crystal, space group, system, functional, result
GaAl4PSb4(100), "Imm2, #44", d_slab = 6.4 Å, HSE06 hybrid DFT, surface energy 0.66 J/m2
Ga2AlInTeSeS2, "Cm, #8", -, PET-OMat-S+D3(BJ) (machine-learned potential), volume 25.4 Å³/atom
D03 Fe3Ga, Fm-3m, "Zn substituting for Ga, 1 in 8", DFT (PBEsol), density of states within about 0.4 eV of the Fermi level 1.013 states/eV per atom; spin polarisation near the Fermi level -24.94 %; net spin moment of the cell 47.79 μB; largest spin moment on one atom 2.390 μB
PbCl2-type EuCl2, -, -, r2SCAN meta-GGA, magnetic moment 2.33 μB/atom